DFT results

Task: estimate the GW (G0W0 from HSE06) result for tetragonal PbSn2Be2Te5 [I4mm, tetragonal] (remark: doubtful).
Answer: calculated band gap Eg 0.18 eV

Q: What does r²SCAN+D3(BJ) give for cubic NaNbO3 [Pm-3m, cubic] (at a pressure of 2 GPa)?
A: The calculated band gap Eg is 2.12 eV.
When NaNbO3 (cubic perovskite, Pm-3m) at ambient pressure is measured, the band gap is 3.29 eV.

Q: What does r2SCAN meta-GGA give for orthorhombic Mn3B4 [Immm, orthorhombic] (-0.8% (100) biaxial strain)?
A: The calculated band gap Eg is 0.00 eV.
In experiments on unstrained Mn3B4 (Immm), the band gap is 0 eV (metallic, no gap).

Task: estimate the PBEsol+DMFT result for cubic Hf3NbRh12 [Im-3m, cubic].
Answer: calculated band gap Eg 0.00 eV

Q: What does HSE06 hybrid DFT give for triclinic PdSe6Br2 [P-1, triclinic]?
A: The calculated band gap Eg is 1.50 eV.

Task: estimate the HSE06 hybrid DFT result for triclinic Mg2V2O7 [P-1, triclinic] (+3% (001) biaxial strain).
Answer: calculated band gap Eg 4.38 eV

Task: estimate the r2SCAN meta-GGA result for tetragonal RuNi4Al5 [P4/mmm, tetragonal] (uniaxial strain ε = -0.75% along [001]).
Answer: calculated band gap Eg 0.00 eV

Q: What does r2SCAN meta-GGA give for trigonal PbHg2Te3 [P-3m1, trigonal] (at a pressure of 2 GPa)?
A: The calculated band gap Eg is 0.00 eV.

Q: What does r2SCAN meta-GGA give for rhombohedral CdZn4S2Se3 [R3m, rhombohedral] ((0001) biaxial strain, ε∥ = +2.4%, ε⊥ = 0)?
A: The calculated band gap Eg is 1.67 eV.

Task: estimate the DFT-LDA result for orthorhombic Fe2Co3PtNi2 [Pmm2, orthorhombic].
Answer: calculated band gap Eg 0.00 eV

Q: What does r²SCAN+rVV10 give for AlB2-type TiB2 [P6/mmm, hexagonal] (+2.25% shear, axes [1-100] and [11-20])?
A: The calculated band gap Eg is 0.00 eV.
Measurements on unstrained TiB2 (P6/mmm) find a band gap of 0 eV (a metal, no gap).

Task: estimate the rev-vdW-DF2 result for trigonal FeGa2S4 (non-spin-polarized).
Answer: calculated band gap Eg 0.72 eV

Task: estimate the HSE06 hybrid DFT result for rhombohedral Ta5C4N [R-3m, rhombohedral].
Answer: calculated band gap Eg 0.00 eV

Task: estimate the mBEEF result for tetragonal Ti2Mo2Ru [I4/mmm, tetragonal] (ε = +2.4% along [100], all other strain components zero).
Answer: calculated band gap Eg 0.00 eV

Q: What does HSE06 hybrid DFT give for orthorhombic Nb3Mo13 [Amm2, orthorhombic] (at a pressure of 20 GPa)?
A: The calculated band gap Eg is 0.00 eV.

Q: What does SCAN give for Sn3GeSe4 [R3m]?
A: The calculated band gap Eg is 0.25 eV.